Compound; System; Theory; Remark; Result
Si(110), with one H on each top Si atom; etch step (*Si)(*SiH)2SiH + HF(g) + H2O(g) → (*Si)(*SiH)2SiF + H2(g) + H2O(g) (HF replacing H, with H2O as the proton's relay), 1.25 nm² cell; HSE06-D3(BJ)//r²SCAN+rVV10; its k-points omit Γ, so the gap may be too wide; "calculated band gap of the thin slab before the reaction step, including surface states 2.51 eV; E_HOMO − E_vac of the slab before reaction -5.54 eV; vacuum-aligned LUMO level of the starting slab -3.03 eV; calculated thin-slab bandgap (transition state, surface states included) 2.44 eV; calculated Eg (thin slab with surface states, after the step, any gaseous product desorbed) 2.51 eV; highest occupied energy level of the slab relative to vacuum after the reaction step and removal of any gaseous product -5.70 eV"
bare α-quartz SiO2(0001), closed by siloxane bridges; etch step (*O)4Si + H2O(g) → (*O)3Si(OH) + *OH (H2O breaking the Si-O back bond), in-plane cell area of 1.44 nm²; r²SCAN+rVV10; one edge is a state of the slab's back; "calculated band gap of the thin slab before the reaction step, including surface states 6.52 eV; calculated band gap of the thin slab with adsorbed products, including surface states 6.00 eV"
NH2/NH-terminated β-Si3N4(0001) (6.0 NH2/nm², 6.0 NH/nm²); etch step (*N)2(*NH)SiBr + HF(g) + H2O(g) → (*N)2(*NH)SiF + HBr(g) + H2O(g) (HF replacing Br, with H2O as the proton's relay), in-plane cell area of 1.50 nm²; HSE06-D3(BJ)//r²SCAN+rVV10; -; "calculated band gap of the thin slab before the reaction step, including surface states 4.42 eV; E_HOMO − E_vac of the slab before reaction -5.16 eV; vacuum-aligned LUMO level of the starting slab -0.74 eV; calculated Eg (thin slab with surface states, after the step, any gaseous product desorbed) 4.37 eV; highest occupied energy level of the slab relative to vacuum after the reaction step and removal of any gaseous product -5.14 eV; vacuum-aligned lowest unoccupied level of the product slab, free of gaseous products -0.77 eV"
AlN(0001), with three F for every four top Al atoms; etch step *AlF + *N + HF(g) + H2O(g) → *AlF-F + *N-H + H2O(g) (HF splitting its H-F bond over AlF and N, with H2O as the proton's relay), site with one N having initial d(N–Al) = 1.91, 1.93, 1.94, 1.95 Å, cell area 1.00 nm²; HSE06-D3(BJ)//r²SCAN+rVV10; "one edge is a state of the slab's back; the polar slab has an unscreened field"; "calculated band gap of the thin slab before the reaction step, including surface states 3.95 eV; E_HOMO − E_vac of the slab before reaction -9.03 eV; vacuum-aligned LUMO level of the starting slab -5.08 eV"
chlorinated α-Al2O3(0001), with 5.1 terminal Cl and 5.1 bridging OH per nm²; etch step *AlCl + *O + HF(g) + H2O(g) → *AlCl-F + *O-H + H2O(g) (HF splitting its H-F bond over AlCl and O, with H2O as the proton's relay), 1.37 nm² cell; HSE06-D3(BJ)//r²SCAN+rVV10; the saddle covers only a later part of the step; calculated thin-slab bandgap (transition state, surface states included) 6.77 eV
H-covered Ge(110) with one adatom bound to each topmost Ge; "etch step (*Ge)(*GeH)GeF2 + HCl(g) → (*Ge)GeClF2 + *GeH2 (HCl breaking the Ge-Ge chain bond; once the site has reacted with 1 HF), in-plane cell area of 1.36 nm²"; HSE06-D3(BJ)//r²SCAN+rVV10; its k-points omit Γ, so the gap may be too wide; "calculated band gap of the thin slab before the reaction step, including surface states 2.41 eV; E_HOMO − E_vac of the slab before reaction -5.42 eV; vacuum-aligned LUMO level of the starting slab -3.01 eV; calculated thin-slab bandgap (transition state, surface states included) 1.53 eV; calculated band gap of the thin slab with adsorbed products, including surface states 1.84 eV"
Si0.5Ge0.5(100), with OH on each dimer's Si and H on its Ge, on alternate sides of the row; etch step (*Ge)(*GeH)(*Si)Si(OH) + HCl(g) → (*Ge)(*GeH)SiCl(OH) + *SiH (HCl breaking the Si-Si back bond), at the Si that starts bonded to O at 1.66, Si at 2.36, Ge at 2.40 and Ge at 2.47 Å, whose 2.36 Å bond breaks, 1.22 nm² cell; HSE06-D3(BJ)//r²SCAN+rVV10; "its k-points omit Γ, so the gap may be too wide; one random arrangement of the alloy"; "calculated band gap of the thin slab before the reaction step, including surface states 1.89 eV; E_HOMO − E_vac of the slab before reaction -4.99 eV; vacuum-aligned LUMO level of the starting slab -3.10 eV; calculated thin-slab bandgap (transition state, surface states included) 1.79 eV; calculated band gap of the thin slab with adsorbed products, including surface states 2.06 eV"
bare AlN (11-20) surface; neutral Y atom on Al's site, simulation cell of area 1.07 nm²; r²SCAN+rVV10; its k-points omit Γ, so the gap may be too wide; "calculated gap of the thin slab with its surface states (with Y in the third atomic layer) 3.93 eV; calculated gap of the thin slab with its surface states (with Y in the fourth atomic layer) 3.86 eV"
pristine GaN(10-10); "etch step (*N)2(*NH)GaCl → the surface without it + GaCl(g) (GaCl leaving; once the site has reacted with 1 HCl), in-plane cell area of 0.99 nm²"; HSE06-D3(BJ)//r²SCAN+rVV10; -; "calculated band gap of the thin slab before the reaction step, including surface states 2.89 eV; E_HOMO − E_vac of the slab before reaction -6.82 eV; vacuum-aligned LUMO level of the starting slab -3.93 eV; calculated Eg (thin slab with surface states, after the step, any gaseous product desorbed) 1.06 eV; highest occupied energy level of the slab relative to vacuum after the reaction step and removal of any gaseous product -5.80 eV; vacuum-aligned lowest unoccupied level of the product slab, free of gaseous products -4.74 eV"
amorphous Si2N2O with 1.7 NH2, 3.4 OH and 3.4 NH per nm²; etch step (*NH)2(*O)SiF + HCl(g) → (*NH)(*O)SiClF + *NH2 (HCl breaking the Si-N back bond), at the Si that starts bonded to F at 1.59, O at 1.64, N at 1.69 and N at 1.71 Å, whose 1.71 Å bond breaks, 1.18 nm² cell; HSE06-D3(BJ)//r²SCAN+rVV10; "one patch of a glass that a learned potential made; one site of one small amorphous model; the saddle covers only a later part of the step; the surface is metastable, as it has a lower form"; calculated thin-slab bandgap (transition state, surface states included) 5.25 eV